* LaBiAl2O6 (space group R3): HSE06 computed maximum gap around the Fermi energy 4.607 eV, computed energy gap between occupied and unoccupied states 4.607 eV
* ordered Ta₀.₅Nb₁.₅O₅ (space group No. 1), point defect F_O (site 2 of 10), 1/20 substitution: r2SCAN+D3(BJ) substitutional energy -0.71 eV
* calcium palladium manganese germanide CaPdMnGe₂ (space group No. 119), (100)-oriented surface, film thickness 6.2 Å: r²SCAN electronic density of states near the Fermi level (within about 0.2 eV) 0.450 states/eV per atom, near-E_F spin polarization 25.91 %, largest single-site spin moment (m_max) 3.979 Bohr magnetons
* TaVPd₆ intermetallic (space group No. 123): r²SCAN (remark: doubtful: the average over energy may be far from the value at the Fermi level itself, and can even change the other way) near-E_F spin polarization 66.50 %
* TiTaAl2C4 (space group C2/m), (010) surface, 4.6 Å film: LDA computed band gap 0.00 eV
* KNaCdSnS₄ (space group No. 5): HSE06 median optical excitation energy 6.966 eV
* tin sesquisulfide (space group No. 12): r2SCAN+rVV10 electronic density of states near the Fermi level (within about 0.4 eV) 0.290 states/eV per atom
* Ag₃Cu₂ intermetallic (space group No. 166): PBEsol stiffness matrix element C33 206.9 GPa, stiffness matrix element C44 35.77 GPa, Hill-averaged Poisson ratio 0.373, longitudinal acoustic velocity (polycrystalline average) 4.210 km/s, transverse sound velocity v_t of the polycrystalline aggregate 1.893 km/s, Debye temperature from elastic constants 259.4 K
* (111) thorium disulfide surface (space group No. 225), film thickness 11.4 Å: EV93 electron affinity (EA) 3.08 eV
* In₆P₂As₃Sb (space group No. 10): r²SCAN bulk modulus K 71 GPa
* SrHg₃ intermetallic (space group No. 194), point defect Ba_Sr, 1/6 substitution: HSE06 electronic density of states near the Fermi level (within about 0.4 eV) 0.459 states/eV per atom
* (010) Bi₂SSe₂ surface (space group No. 62), film thickness 6.1 Å: r²SCAN electron affinity (EA) 3.61 eV
* ordered NbAs₀.₅P₀.₅ (space group No. 5), point defect C_P (site 2 of 2), 1/9 substitution: r²SCAN cell parameter a 4.785 Å, b lattice parameter 11.59 Å, unit-cell edge length c 7.536 Å, average bond length at the dopant site (6 nearest neighbors) 2.417 Å, ΔV/V (per-atom volumes) -1.359 %
* SnS2 (space group I41/amd): GW (G0W0@HSE06) computed maximum gap around the Fermi energy 2.353 eV, computed energy gap between occupied and unoccupied states 2.353 eV; vs observed: SnS2 (P-3m1): band gap 2.1 eV (n-type)
* Sc₃IrRh₂Sn₃ intermetallic (space group No. 189), (101̄0)-oriented surface, film thickness 6.4 Å: LDA WF 3.70 eV
* Rh₆BSn₄ (space group No. 194), point defect Ga_B, 1/4 substitution: MS-B86bl (remark: doubtful: it includes the strain energy of another functional's geometry) substitutional energy 1.87 eV